At the DFT-r2SCAN level, monoclinic Ge₇S₅Se₂ (C2/m, No. 12) shows a density of 4.793 g/cm³, a mean distance to the nearest neighbour of 2.659 Å, a lattice constant a of 16.86 Å, a lattice constant b of 3.864 Å, a lattice constant c of 9.483 Å and a β of the conventional cell of 112.0 °.